Simulation summary

a Pm-3m HfRu (110)/I4<sub>1</sub>/a SrAu<sub>2</sub>O<sub>4</sub> (112) Schottky contact was studied in r2SCAN+rVV10 with HSE06 band edges (remark: this method failed a lab check: a barrier's change between two metals on one substrate), where its Φ<sub>Bn</sub> equals 2.05 eV and its Φ<sub>Bp</sub> equals 1.08 eV.